DFT results

At the HSE06 level, an O vacancy near the interface of SiO<sub>2</sub> on polar 4H-SiC surfaces (2.6 Å into the amorphous SiO2 from interface 1, the Si face, (0001), of 4H-SiC against SiO2, at a site bonded to 2 Si) (remark: one site in one model; the carrier is trapped on other atoms nearby; this method missed its lab check) shows an isotropic C-13 hyperfine coupling of the atom with the most spin (charge state +1) of 84.2 MHz.